- Si: the Si(001) surface with 1 Br, 1 P and 1 Si added, structure 03828a: PBEsol E − E_start -0.45 eV